First-principles data

1. Ti6N2O [P-31m], (10-10) surface, 17.8 Å film: HISS calculated bandgap 0.00 eV
2. ZnBi2MnO6 [R3]: TASK calculated maximum bandgap in the neighbourhood of the Fermi energy 1.139 eV, calculated E_gap (HOMO-LUMO) 1.139 eV
3. Pb7SnSe3Te5 [P1], neutral Se-on-Pb antisite (site 5 of 7), 32-atom cell, from the pure elements: PBEsol formation energy E_f 1.94 eV
4. Ni3AgSn3 [Cm]: HSE06 (remark: doubtful: it includes the strain energy of another functional's geometry) formation enthalpy -0.11 eV per atom
5. Ti2NiAl3, thin film exposing the (10-10) face, film thickness ~9 Å, plane indexed on the ordered lattice, Si replacing the outermost Al atoms: HSE12 (remark: doubtful) workfunction 3.97 eV
6. RuCo3(10-10) surface [P-3m1], thickness t = 11.1 Å: r2SCAN workfunction 4.76 eV
7. Si4GeSn3 [P3m1]: PBEsol formation enthalpy 0.13 eV per atom
8. La2AuCu [Pmn2_1]: r2SCAN+rVV10 formation enthalpy -0.50 eV per atom
9. CoPt3 [Pmmm], (110) surface, 6.6 Å film: r2SCAN surface energy σ 1.71 J/m²
10. Na4Cd4As3P [P-43m]: PBEsol atomic volume 22.5 Å³ per atom
11. LiMnF4(010) surface [P2_1/c], thickness t = 11.6 Å: PBEsol calculated bandgap 0.97 eV
12. HfPdNi [I4mm], (100) surface, 8.2 Å film: v2-sregTM workfunction 4.09 eV